r2SCAN on HSE06 geometries predicts that a nearest-neighbor Li_Ga–Ca_Ga pair in hexagonal GaN (charge -2, spin 1/2, about Cs symmetry, nucleus: Ga with 4 N at 1.92 to 1.96 Å, 4.65 Å from the atom with the most spin, mean of 2 alike) has a C_Q(⁶⁹Ga) of 4.73 MHz and a spin-up minus spin-down electron count in the atom's Voronoi cell of 0.002 electrons.
PBEsol on HSE06 geometries predicts that a nearest-neighbor Ca_Ga–C_O pair in β-Ga2O3 (C2/m, no. 12) (charge 0, spin 1/2, on the O site with 3 Ga at a mean 1.91 Å and the Ga site with 6 O at a mean 2.00 Å, about C1 symmetry, nucleus: Ga with 5 O at 1.99 to 2.08 Å and 1 C at 2.06 Å, 2.06 Å from the atom with the most spin) has a C_Q(⁶⁹Ga) of -25.1 MHz and a spin-up minus spin-down electron count in the atom's Voronoi cell of 0.009 electrons.